We ran r2SCAN meta-GGA on Sc₂Zn₃Ga (No. 69) and found that its ρ × λ (worst axis) is 17.4 ×10⁻¹⁶ Ω m² and its spin polarisation of the current is 2 %.
We ran r2SCAN+rVV10 on Sr₂ZnInN (No. 11) and found that its ρ × λ (worst axis) is 306 ×10⁻¹⁶ Ω m².
When Ba₂CaZn₆ (No. 191) is calculated with r2SCAN meta-GGA, the ρ × λ (worst axis) is 17.8 ×10⁻¹⁶ Ω m².
We ran r2SCAN meta-GGA on TiPd₂ (No. 139) and found that its ρ × λ (worst axis) is 22.2 ×10⁻¹⁶ Ω m².
We ran r2SCAN meta-GGA on Y₄MgRu₂Cu (No. 166) and found that its ρ × λ (worst axis) is 14.1 ×10⁻¹⁶ Ω m².
We ran r2SCAN meta-GGA on HgTl2Pb2 (I4/mmm) and found that its ρ × λ (worst axis) is 14.7 ×10⁻¹⁶ Ω m².
When La₂ScSb₃ (No. 12) is calculated with r2SCAN+rVV10, the ρ × λ (worst axis) is 102 ×10⁻¹⁶ Ω m².
We ran r2SCAN meta-GGA on La5PtZn4 (P4/mmm) and found that its ρ × λ (worst axis) is 22.4 ×10⁻¹⁶ Ω m² and its spin polarisation of the current is -2 %.
We ran r2SCAN+rVV10 on La₄Bi₂SbTe (No. 10) and found that its ρ × λ (worst axis) is 35.6 ×10⁻¹⁶ Ω m².
We ran r2SCAN meta-GGA on Sc₃HfIr₁₂ (No. 123) and found that its ρ × λ (worst axis) is 9.19 ×10⁻¹⁶ Ω m².
We ran r2SCAN meta-GGA on MgTi₂Co₂ (No. 127) and found that its ρ × λ (worst axis) is 22.7 ×10⁻¹⁶ Ω m².
We ran r2SCAN meta-GGA on ScNi₆Zn₆ (No. 71) and found that its ρ × λ (worst axis) is 22.5 ×10⁻¹⁶ Ω m².
We ran r2SCAN meta-GGA on Mo₄Cr (No. 87) and found that its ρ × λ (worst axis) is 14.9 ×10⁻¹⁶ Ω m².
When Ni₃Te₂Se₄ (No. 12) is calculated with r2SCAN meta-GGA, the ρ × λ (worst axis) is 71.8 ×10⁻¹⁶ Ω m².
We ran r2SCAN meta-GGA on Zr₃PdZn₃ (No. 44) and found that its ρ × λ (worst axis) is 43.2 ×10⁻¹⁶ Ω m² and its spin polarisation of the current is 9 %.
When Sc₄HfSb₅ (No. 71) is calculated with r2SCAN+rVV10, the ρ × λ (worst axis) is 46.7 ×10⁻¹⁶ Ω m².
When Nb₃V₄Fe₂ (No. 2) is calculated with r2SCAN meta-GGA, the ρ × λ (worst axis) is 19.4 ×10⁻¹⁶ Ω m² and the spin polarisation of the current is -47 %.
When Pd₂CuZn₃ (No. 164) is calculated with r2SCAN meta-GGA, the ρ × λ (worst axis) is 11.1 ×10⁻¹⁶ Ω m².
We ran r2SCAN meta-GGA on Sr₂NiSi₃ (No. 69) and found that its ρ × λ (worst axis) is 57.2 ×10⁻¹⁶ Ω m².
We ran r2SCAN meta-GGA on TiPd₅ (No. 65) and found that its ρ × λ (worst axis) is 17.2 ×10⁻¹⁶ Ω m².
We ran r2SCAN meta-GGA on Pd₅Pt₆Al (No. 71) and found that its ρ × λ (worst axis) is 10.3 ×10⁻¹⁶ Ω m².
When Sc₂MgIr₄Ga (No. 123) is calculated with r2SCAN meta-GGA, the ρ × λ (worst axis) is 13.9 ×10⁻¹⁶ Ω m².
When ErPtIn (No. 189) is calculated with r2SCAN meta-GGA, the ρ × λ (worst axis) is 23.6 ×10⁻¹⁶ Ω m².
We ran r2SCAN meta-GGA on Sc4MnGa3 (R-3m) and found that its ρ × λ (worst axis) is 17.2 ×10⁻¹⁶ Ω m² and its spin polarisation of the current is 60 %.